cation-anion co-doped HfO2 (La on 12.5% of metal sites, F on 6.25% of anion sites) in the antipolar orthorhombic Pbca phase, fully relaxed, single Hf28La4O60F4 SQS by HSE06 on r²SCAN+rVV10 geometries (remark: not checked against measurements) → energy referenced to the polar Pca21 structure -4.2 meV per formula unit
SiH3N(CH3)2* dissociation to SiH2N(CH3)2* + H* at the (110) surface of tungsten by rev-vdW-DF2 (remark: not checked against measurements) → energy of reaction with all species adsorbed separately -0.25 eV
reaction of adsorbed hfac with adsorbed HCOOH to give adsorbed Hhfac and adsorbed HCOO on Ru(0001), Hhfac: hexafluoroacetylacetone (enol), hfac: hexafluoroacetylacetonate by rev-vdW-DF2 (remark: not checked against measurements) → energy of reaction with all species adsorbed separately -0.60 eV
NbSi2 in P6222, No. 180, H interstitial (H_i) by RPBE + defect scattering theory (remark: not checked against measurements) → Δρ0,avg/c in the dilute limit 3.11 μΩ cm per at.%
the gas-phase dissociative ionization e⁻ + Cd(OH)2 → Cd(OH)⁺ + OH + 2 e⁻ by PBE0-D3(BJ)//ωB97X-D3(BJ) (remark: not checked against measurements) → thermodynamic threshold energy at 0 K 11.72 eV
low-density a-InGaZnO4 (ρ = 5.53 g/cm³), O atom (bonded to 2 In, 1 Ga and 1 Zn; 2.99 Å from the defect) at an O vacancy holding one H (charge -1; as H on metal; the missing O was bonded to 1 In, 1 Ga and 1 Zn; nearest metals Ga at 1.8 Å, Zn at 1.9 Å, In at 2.6 Å, Ga at 2.8 Å and Ga at 3.4 Å) by HSE06 on r²SCAN geometries (remark: such values missed their lab check; a learned potential made the glass; metals trap two of the electrons, and in HSE06 such forms are almost never as stable as charge +1) → C_Q (e²qQ/h) of ¹⁷O -2.14 MHz
Janus 2H MoSSe monolayer (no substrate) with substitutional N_S by r²SCAN+rVV10 (remark: not checked against measurements) → neutral formation energy from N2 gas and α-S 1.95 eV
the gas-phase dissociative ionization e⁻ + OSiMe3 → Si(O)Me2 + CH3⁺ + 2 e⁻, parent molecule: trimethylsiloxyl radical by B2GP-PLYP-D3(BJ)//ωB97X-D3(BJ) (remark: not checked against measurements) → thermodynamic threshold energy at 0 K 10.71 eV
the gas-phase dissociative ionization e⁻ + CHClBr → CClBr⁺ + H + 2 e⁻ by CCSD(T)//ωB97X-D3(BJ) (remark: not checked against measurements) → thermodynamic threshold energy at 0 K 12.66 eV
zinc blende Si0.5Ge0.5 in F-43m, No. 216, H–vacancy complex (H_i–V_Si), an ordered alloy, charge -1, C3v symmetry, local vibrational mode: the highest of 2, mainly a stretch of Ge-H by DFT (r2SCAN) (remark: the ground state's spin is unsure; another spin is lower in r2SCAN) → anharmonic fundamental frequency in the independent-mode approximation 1916 cm-1, ν_anh(0→2) 3676 cm-1, anharmonic fundamental frequency with H replaced by D 1392 cm-1, ν(H)/ν(D) (anharmonic) 1.376, relative anharmonic shift from the harmonic wavenumber -6.1 %
bare Au(111), reaction MoO2Cl2 → MoO2Cl* + Cl* (dissociative adsorption), 1.16 nm² cell by r²SCAN+rVV10 (remark: this method missed its lab check on barriers; a higher saddle may lie on the way; the saddle covers only a later part of the step) → energy barrier measured from the adsorbed state 0.23 eV, TS energy vs. separated reactants -0.42 eV, reverse barrier 0.08 eV, energetic span of the reaction path (largest rise from any state to a later one) 0.23 eV
the Σ3 (111)[1-10] symmetric tilt grain boundary in fcc Rh, pulled along its normal at 0 K with the lateral lattice held, 12-site bicrystal 2.7 Å across at its narrowest with boundaries 13 Å apart, 450 eV cutoff by DFT-PBEsol (remark: not checked against measurements; usually a few % past an instability) → highest normal stress reached in ideal tensile deformation 42.0 GPa
amorphous In-Ga-Zn oxide (In:Ga:Zn = 2:1:2), O atom (bonded to 3 In and 1 Zn; 3.80 Å from the defect) at interstitial H (charge -1; as a hydroxyl; nearest metals Ga at 2.3 Å, In at 2.4 Å, In at 2.6 Å, Zn at 2.7 Å and In at 2.9 Å) by DFT (r2SCAN) (remark: such values missed their lab check; a learned potential made the glass; metals trap two of the electrons, and in HSE06 such forms are almost never as stable as charge +1) → C_Q (e²qQ/h) of ¹⁷O 2.39 MHz, EFG tensor asymmetry 0.58
diffusion of the Si vacancy along the coincidence interface of tetragonal MoSi2(110) with Ta-terminated WC-type TaN(0001), lattices matched 4:9 by surface cells, in-plane rotation 0.1°, TaN lattice strained to fit by 2.8% and 2.5% by DFT-PBEsol (remark: the same calculation in r2SCAN missed its lab check; an idealized interface) → migration barrier along [-111] 1.22 eV, migration energy in the plane, orthogonal to [-111] 1.47 eV, lowest-direction migration energy relative to bulk 0.64 eV, migration barrier in the easiest direction minus the bulk's, plus the segregation energy -1.17 eV
amorphous SiO2 with a surface Si-CH3 density of 4.1 nm⁻², Sn atom (in a molecule with no bond to the surface; bonded to 4 N) of intact adsorbed Sn(NMe2)4, adsorbed at a surface density of 0.69 × 10¹⁴ per cm² by HSE06 ΔSCF on r²SCAN+rVV10 geometries (remark: its lab check passed, but had no case like this; one small patch, and a learned potential made the glass; its calibration, in a metal, may not carry over) → Sn 3d5/2 XPS binding energy referred to the vacuum level of the surface before adsorption and calibrated to a single measured peak 490.99 eV
amorphous Al2O3 with 7.2×10¹⁴ OH/cm², reaction O-H* + PCl3 → O-PCl2* + HCl, 1.11 nm² periodic slab, gas held at 10 Pa by transition-state theory on ωB97M-V//r²SCAN+rVV10 (remark: not checked against measurements; one patch of a glass that a learned potential made; other bonds change too; the slab has a lower form) → Arrhenius activation energy for desorption of the gaseous product at 250 °C 0.40 eV, 250 °C desorption rate constant of the gaseous product, as log10(k/s⁻¹) 11.1
polar orthorhombic ZrO2 (space group Pca2_1) with 3.12% of the cations replaced by Ga and 3.12% by Nb, zero external stress, one special quasi-random Zr30GaNbO64 cell, domain-wall-free switching with interchange of the spacer and polar layers by r²SCAN+rVV10 (remark: not checked against measurements) → energy of the polarization-reversed state with respect to the starting state, for a fixed dopant arrangement -1.2 meV per formula unit, Psp (half the switching charge along c) 51.0 μC/cm²
InAl7N8 in Cm, interstitial C, an ordered alloy by DD-RSH-CAM (remark: a lower state may be missing; this method missed its lab check) → (0/-) thermodynamic transition level above the valence band edge 4.26 eV, (0/-) thermodynamic transition level below the conduction band edge 0.97 eV, (-/2-) thermodynamic transition level above the valence band edge 4.66 eV, (-/2-) thermodynamic transition level below the conduction band edge 0.57 eV
Ir in Fm-3m, No. 225, H-O pair, with H interstitial and O substituting off-center for Ir,, periodic simulation cell of 108 sites by RPBE on rescaled r²SCAN geometries (remark: not checked against measurements; may include binding to the vacancy beside O) → binding energy Eb in the most energetically favorable arrangement identified (positive values indicate attraction) 0.873 eV
gas-phase reaction GaF3 + H2S → GaF2(SH) + HF by ωB97M-V//PBE0-D3(BJ) (remark: not checked against measurements; the saddle lies below the separated products; the reactants first form a complex; the barrier from the reactants' complex may be much higher) → ΔH^‡ at 298 K for one step, referenced to isolated reactants -30.0 kJ/mol, one-step Gibbs free energy barrier at 298 K and 1 bar relative to the separated reactants 12 kJ/mol, one-step Gibbs free energy barrier at 500 K and 1 bar relative to the separated reactants 41 kJ/mol, one-step Gibbs free energy barrier at 700 K and 1 bar relative to the separated reactants 70 kJ/mol
the reaction MoCp(CO)2(NO)* + O* → Mo(CO)2(NO)* + cyclo[CH(O)CHCHCHCH]* on Mo(110) by harmonic transition-state theory on RPBE//rev-vdW-DF2 (remark: the path may rise further; only an estimate, as no saddle converged) → log10 of the forward reaction rate per site in s⁻¹ at unit coverages and 200 °C -36.7, log10 of the forward reaction rate per site in s⁻¹ at unit coverages and 300 °C -27.8, log10 of the forward reaction rate per site in s⁻¹ at unit coverages and 400 °C -21.5, log10 kb (s⁻¹ per site, unit coverages) at 300 °C -9.6
gaseous InMeCl2⁻, doublet, anion of: dichloro(methyl)indium by ωB97X-D3(BJ) → r(In-C) 2.200 angstrom, distance from central In to ligand Cl 2.469 angstrom, θ_C-In-Cl 105 degrees, Cl–In–Cl valence angle 105 degrees
clean (2×1)-reconstructed Si0.75Ge0.25(001) under −1.0% epitaxial strain, matched to Si, reaction PH3(g) → PH2* + H* (dissociative adsorption) at the two atoms of one dimer (bare Ge and bare Ge), surface cell area 2.36 nm² by rev-vdW-DF2//r²SCAN+rVV10 (remark: not checked against measurements; one random arrangement of the alloy; the adsorbed state is at another site) → pre-reaction adsorption energy, negative when bound -1.10 eV
cubic BAs in F-43m, No. 216, H interstitial (H_i), charge 0, 1 unpaired e⁻, defect conc. 1E20/cm³ by r²SCAN + T-matrix and Boltzmann transport (remark: this method missed its lab check; leaves out scattering by the defect's spin or reorientation; rough, as an atom is too loosely held to be harmonic) → lattice thermal conductivity at 300 K with a boundary scattering length of 20 nm 19.9 W/(m·K), lattice thermal conductivity at 300 K with a boundary scattering length of 100 nm 57.8 W/(m·K), lattice thermal conductivity at 300 K with a boundary scattering length of 1000 nm 122 W/(m·K)
SiFI adsorbed on Si-terminated C54-TiSi2(111) by rev-vdW-DF2 (remark: some starts fell apart, so it may be short-lived) → minimum adsorbate–surface Si–Ti distance 2.48 angstrom, shortest bond from adsorbate Si to surface Si 2.56 angstrom, intra-adsorbate F–Si bond length 1.63 angstrom, intra-adsorbate Si–I bond length 2.51 angstrom
As in place of one Si atom 3.3 Å below the Ni/Si-terminated NiSi(010) surface, axes b < a < c by rev-vdW-DF2 (remark: this method missed its lab check on pure metals) → formation energy of substitutional As at the Si site relative to AsH3(g) − 3/2 H2(g) and Si(s) -0.13 eV, segregation energy relative to the equivalent site 5.0 Å below the surface (negative if this site is favored) -0.01 eV
CH3OH adsorbed on Al/Sc-terminated Al3Sc(111) by detailed balance with unit sticking on r²SCAN+rVV10//rev-vdW-DF2 (remark: the same calculation in rev-vdW-DF2 missed its lab check on binding energies) → log10(kd/s⁻¹) for desorption at 200 °C 5.9, log10(kd/s⁻¹) for desorption at 300 °C 7.5, log10(kd/s⁻¹) for desorption at 400 °C 8.6
clean Ge(100)-p(2×2) surface with asymmetric dimers, N atom (in C2H6N; bonded to 2 C, and to Ge of the surface) of the adsorbed product of the step SiMe3(NMe2) → SiMe3* + NMe2*, adsorbed at a surface density of 0.78 × 10¹⁴ per cm² by PBEsol ΔSCF on r²SCAN+rVV10 geometries (remark: not checked against measurements; the product may have lower forms) → shift in nitrogen 1s binding energy from its value for N bonded to 2 C and one Si in N,N-dimethyltrimethylsilylamine vapour -1.26 eV
polar orthorhombic Hf0.5Zr0.5O2 (space group Pca2_1) with 3.12% of the cations replaced by Gd and 3.12% by Ta, fully relaxed, one Hf15Zr15GdTaO64 special quasirandom structure (SQS), single-domain, x_1 along the long axis and x_3 along P, with P referenced to fluorite by DFT (r2SCAN) (remark: not checked against measurements) → C44 90 GPa, C55 85 GPa, C66 126 GPa
a shorted capacitor of polar (Pca21) Hf0.5Zr0.5O2 (001) between Ta(110) electrodes, 8 cation planes thick, ordered alloy, bcc Ta strained to fit the film, abrupt single-domain model, polarization counted from cubic fluorite by PBEsol on r²SCAN+rVV10 geometries (remark: not checked against measurements) → electric field across the film thickness (negative when opposing the polarisation) 1.7 MV/cm
wurtzite GaN alloyed with Zn and Ti at 16.7% and 16.7% of the cation sites, respectively, (0001) film, in-plane biaxial strain +2%, a single quasi-random Ga32Zn8Ti8N48 configuration by r²SCAN+rVV10 (remark: not checked against measurements) → squared thickness-mode coupling factor k_t² 5.5 %
Al7BN8 in Cm, No. 8, Be atom occupying a B lattice site (BeB), ordered alloy, at the chemical-potential limit that minimizes the defect formation energy, μ_Be = -1.33 eV and μ_B = -1.72 eV referenced to the elements by r²SCAN with HSE06 band edges + a polaron self-interaction correction (remark: the host itself is unstable; the chemical potentials are unsure; not checked against measurements) → formation energy in the 0 charge state with the Fermi level at the valence band maximum 0.06 eV